Calculated properties

According to r2SCAN+rVV10 with HSE06 band edges, monolayer WSe2 stacked on monolayer PbI2 (remark: this method failed a lab check: barrier for holes) has a hole barrier from the lower sheet into the upper of -1.557 eV.
According to r2SCAN with hybrid band edges, Ge covered by a-Al0.9Mg0.1O1.45 (remark: a learned potential made the glass; this method failed its lab check) has an electron barrier of 2.926 eV and a hole barrier of 3.541 eV.
According to r2SCAN with HSE06 band edges, a Zr5Si3/4H-SiC(000-1) stack (remark: this method failed its lab check) has an electron barrier of 1.00 eV and a hole barrier of 2.13 eV.
At the r2SCAN+rVV10 with HSE06 band edges level, Cmcm HfSi2(001) on Pnma GdAlO3(001) (remark: this method failed a lab check: a barrier's change between two metals on one substrate; 4f levels left out) shows an electron barrier of 2.44 eV and a hole barrier of 4.40 eV.
According to r2SCAN+rVV10, A15 W(110) on top of AlInP2(100) [zincblende (110)] (remark: this method failed a lab check: work of separation) has a work of separation of 3.47 J/m².
According to r2SCAN+rVV10 with HSE06 band edges, Ca2Si(001) deposited on AsS2(100) has a valence offset (film less substrate) of 1.14 eV and a conduction offset (film less substrate) of -0.24 eV.
According to r2SCAN+rVV10, Al(001) on MoSi2(110) (molybdenum disilicide structure) has a work of separation of 2.74 J/m², a work of adhesion (at most twice the metal's surface energy) of 2.39 J/m², a contact angle of 0 degrees and a spacing of 2.16 Å.
According to HSE06 with spin–orbit coupling, the ZnS0.5Te0.5/AlAs0.0625P0.75Sb0.1875 heterojunction on a (110) Ge substrate (remark: this method failed a lab check: barrier for electrons) has an electron barrier from the first layer into the second of -0.434 eV.